CsRbLi4F6 (Cmmm) by HSE06 → mean electron mass 0.56 m_e
K2ScH5 (P4/mmm), on the lattice of K2AlH5 by DD-RSH-CAM → calculated band gap 5.17 eV
MgAl2O4 (Cmcm) by r²SCAN → longest distance from Mg to its first shell of neighbours 2.198 Å
Ru2Ag (P-6m2) by r²SCAN → volume 14.8 Å³/atom
Ti-V-W compound TiV$_{4}$W (F$\bar{4}$3m), -1% (001) biaxial strain by r²SCAN (remark: without LO-TO splitting) → top optical phonon 392 cm-1
ordered Mg$_{0.25}$Hg$_{0.75}$S$_{0.5}$Se$_{0.5}$ (R$\bar{3}$m) by PBEsol → volume 20.9 Å³/atom
ordered Al$_{0.75}$Ga$_{0.25}$O (C2) by r²SCAN → mean electronic relative permittivity 4.109, long-wavelength refractive index (mean over directions) 2.027
Ca2BN2I (R-3m) by r²SCAN → lowest optical phonon at the zone centre (negative if imaginary) 74.46 cm⁻¹, mean lattice thermal conductivity at 300 K 5.915 W/(m K), lattice thermal conductivity across the c axis at 300 K 7.293 W/(m K), lattice thermal conductivity along the c axis at 300 K 3.161 W/(m K), mean lattice thermal conductivity at 300 K with a single isotope of each element 5.986 W/(m K)
Tl$_{3}$CuSb$_{2}$Te$_{2}$ (P$\bar{4}$m2) by HSE06 → energy of formation -0.07 eV/atom
Hf-Ta-Pt compound HfTaPt$_{10}$ (C2/m), -3% (001) biaxial strain by PBEsol → lowest optical phonon at the zone centre (negative if imaginary) 70.24 cm⁻¹
SiO$_{2}$ (C222$_{1}$), applied [100]–[010] shear of +1.2% by HSE06 → calculated band gap 7.52 eV; vs measured: unstrained SiO2 (phase not stated): band gap 9.0 eV (indirect)
PtPdGe$_{2}$S$_{4}$Se$_{2}$ (Cm) by LDA → hole mass (harmonic mean over directions) 0.958 m_e
Y$_{2}$CN$_{2}$O$_{2}$ (P$\bar{3}$m1), +1.5% (0001) biaxial strain by DD-RSH-CAM → calculated band gap 6.08 eV
Sc3In2GaN6 (P-3m1) by r²SCAN → mean electron mass 0.66 m_e
YInSTe (R3m) by HSE06 → bulk modulus 23 GPa
strontium bismuth oxide (SrBi$_{2}$O$_{4}$) (C2/m), uniaxial [001] strain of +2%, laterally clamped by PET-MAD-S 1.6+D3(BJ) (machine-learned potential) → lowest optical phonon at the zone centre (negative if imaginary) 35.74 cm⁻¹
ordered Mg$_{0.5}$Zn$_{0.5}$S$_{0.25}$Se$_{0.75}$ (P3m1), uniaxial strain ∥ [11$\bar{2}$0]: +1% by r²SCAN → energy relative to the unstrained cell 0.451 meV/atom, uniaxial stress, positive in tension 0.608 GPa
calcium lanthanum tantalum oxide (Ca$_{2}$LaTaO$_{6}$) (R$\bar{3}$), pressurized to 5 GPa by r²SCAN → change in volume -3.464 %
calcium nickel carbide (CaNiC$_{2}$) (Amm2) by PET-OMAD-S (machine-learned potential) → shear modulus (Hill average) 74.22 GPa, Young's modulus (Hill average) 185.3 GPa, Poisson's ratio (Hill average) 0.248, longitudinal speed of sound in a polycrystal 7.298 km/s, transverse speed of sound in a polycrystal 4.224 km/s, elastic Debye temperature 605.4 K
zinc-blende AlAs, (110) plane strained biaxially by +1.5%, remaining dimensions unchanged by TM → energy relative to the unstrained cell 5.699 meV/atom, mean in-plane stress, positive in tension 2.620 GPa
hafnium titanium antimonide (Hf$_{2}$TiSb) (P4/mmm) by PET-OMat-S (machine-learned potential) → lowest optical phonon at the zone centre (negative if imaginary) 100.9 cm⁻¹
potassium mercury indium selenide (KHg$_{2}$InSe$_{4}$) (I222) by PBEsol → hole mass (harmonic mean over directions) 1.197 m_e, shear modulus (Hill average) 9.19 GPa, Young's modulus (Hill average) 23.80 GPa, Poisson's ratio (Hill average) 0.296, longitudinal speed of sound in a polycrystal 2.295 km/s
ordered Sc$_{0.25}$In$_{0.5}$Al$_{0.25}$N (C2/m) by PBEsol → hole mass (harmonic mean over directions) 0.480 m_e, shear modulus (Hill average) 118.4 GPa, Young's modulus (Hill average) 296.6 GPa, Poisson's ratio (Hill average) 0.253, longitudinal speed of sound in a polycrystal 7.341 km/s
Mn-Rh-Bi compound MnRhBi (F$\bar{4}$3m) by r2SCAN+rVV10 → density of states within about 0.4 eV of the Fermi level 0.630 states/eV per atom, spin polarisation near the Fermi level 0.49 %, largest spin moment on one atom 4.130 μB
fcc Rh by r²SCAN → bulk modulus 283 GPa; vs measured: bulk modulus 270.4 GPa (300 K)
CuGePS (R3m) by PBEsol → energy of formation -0.26 eV/atom
Ta-Mo compound Ta$_{5}$Mo (P4/mmm) by MACE-MPA-0 (machine-learned potential) → elastic constant C44 37.63 GPa, Poisson's ratio (Hill average) 0.400, longitudinal speed of sound in a polycrystal 4.259 km/s, transverse speed of sound in a polycrystal 1.737 km/s, elastic Debye temperature 224.1 K
NiAg8 (I4/mmm) by WC → calculated band gap 0.00 eV
ordered Sb$_{2}$Te$_{2}$Se$_{0.5}$S$_{0.5}$ (P2/m) by LDA → calculated band gap 0.00 eV
PbSi$_{3}$C$_{3}$Sn (Pm) by PET-OMAD-S (machine-learned potential) (remark: doubtful: it relaxed to a cell whose proportions differ from the given one's by over 8%) → energy of formation 0.50 eV/atom
Sr-Mg-Al compound SrMgAl (P4/nmm) by HSE06 → lowest optical phonon at the zone centre (negative if imaginary) 87.53 cm⁻¹
Li$_{2}$Be$_{2}$PBi (P4mm) by r²SCAN → energy of formation -0.31 eV/atom